According to r2SCAN+U+rVV10, CsHoMnCl₆ (space group P312) has a Cs 5p PDOS per atom integrated over occupied states of 6.0, an occupied Cs 5p band center relative to the valence band maximum of -6.52 eV, a Ho 5d PDOS per atom integrated over occupied states of 1.7, a Mn 3d PDOS per atom integrated over occupied states of 5.2, an occupied Mn 3d band center relative to the valence band maximum of -2.53 eV and a Cl 3p PDOS per atom integrated over occupied states of 5.6.
At the r2SCAN+SOC level, Sr2LaGaO5 (space group Fmmm) shows a VB spin splitting of 0.00 meV, a VB spin-splitting coefficient α of 0.00 eV Å, a spin-splitting energy ΔE (CB) of 0.00 meV and a k-linear conduction-band spin-splitting coefficient of 0.00 eV Å.